Crystal & Symmetry & Case & Functional & Remark & E$_f$ − E$_f$,min for Cl sites, Mo-rich limit bounded by zero native defect formation energy [eV] & E$_f$ − E$_f$,min for Cl sites, Al-rich limit bounded by zero native defect formation energy [eV] & Formation energy relative to the most stable Cl site, at the midpoint of the chemical potential range [eV] \\
\hline
Mo$_3$Al & Pm$\bar{3}$n & off-center Cl on the Mo site & GGA-PBEsol & not checked against measurements & 1.23 & 0.00 & 0.00 \\